Calculated properties

r2SCAN gives an O atom (bonded to 2 In and 2 Zn; 3.08 Å from the defect) at an O vacancy (charge 0; the missing O was bonded to 2 In and 1 Ga; nearest metals In at 1.7 Å, In at 1.8 Å, Ga at 2.2 Å, Ga at 2.9 Å and In at 3.4 Å) in a-InGaZnO4 (low density, 5.24 g/cc) (remark: not checked against measurements; a learned potential made the glass; with the core hole its sign may differ) an initial-state O 1s binding-energy shift (relative to its element's mean in the defect-free film) of 0.33 eV and an initial-state O 1s binding-energy shift (relative to the same atom without the defect) of -0.12 eV.